Compound & Method & Y-Cl bond length to the leaving ligand in the reactant [Å] & Total Wiberg-Mayer bond index to the leaving ligand & Relaxed stretching force constant of the bond being broken [N/m] & q$_{Bader}$(leaving ligand) in the reactant [e] & D$_e$ to unrelaxed fragments [kJ/mol] \\
\hline
gas-phase reaction YCl2 → YCl + Cl & PBE0-D3(BJ) & 2.416 & 1.00 & 193 & -0.74 & 497 \\